{"compound": "Nb4SiC3", "space_group": "P63/mmc, hexagonal", "method": "DFT (r2SCAN)", "average atomic basin volume of niobium from Bader analysis [Å^3]": 11.8, "average atomic basin volume of silicon from Bader analysis [Å^3]": 18.5, "average atomic basin volume of carbon from Bader analysis [Å^3]": 11.6}
{"compound": "Ba3Ca2Mg2Au4", "space_group": "P-3m1, trigonal", "method": "DFT (r2SCAN)", "barium 5p occupation number per atom": 6.0, "Ba 5p-band center vs. EF (occupied states) [eV]": -14.25, "gold 5d occupation number per atom": 9.9, "Au 5d-band center vs. EF (occupied states) [eV]": -4.84}
{"compound": "pentaborane(11) (B5H11)", "space_group": "P21/c, monoclinic", "method": "r2SCAN+rVV10", "computed Eg [eV]": 4.94}
{"compound": "Pd8CuGe2", "space_group": "Immm", "method": "DFT (r2SCAN)", "average atomic basin volume of palladium from Bader analysis [Å^3]": 15.8, "average atomic basin volume of copper from Bader analysis [Å^3]": 11.3, "average atomic basin volume of germanium from Bader analysis [Å^3]": 12.6}
{"compound": "spinel CuInSnS4", "space_group": "Imma, orthorhombic", "method": "r2SCAN shifted to the HSE06 gap", "refractive index na at 589 nm": 3.06, "refractive index for 589 nm light polarised parallel to the b-axis": 3.10, "refractive index at 589 nm for light polarized along c": 3.08}
{"compound": "Zr3C2Bi", "space_group": "P63/mmc, hexagonal", "method": "DFT (r2SCAN)", "shear modulus [GPa]": 83.3, "elastic modulus (E) [GPa]": 210, "negative ratio of transverse to axial strain": 0.26, "crystal density [g/cm^3]": 8.33, "bulk modulus [GPa]": 147, "universal elastic anisotropy index": 0.01}
{"compound": "La4SnSbSe2", "space_group": "P2/m, monoclinic", "method": "r2SCAN+rVV10", "formation energy from the elements [eV atom⁻¹]": -1.75}
{"compound": "Mg4Ga3", "space_group": "P-3", "method": "DFT (r2SCAN)", "average atomic basin volume of magnesium from Bader analysis [Å^3]": 7.6, "average atomic basin volume of gallium from Bader analysis [Å^3]": 35.3}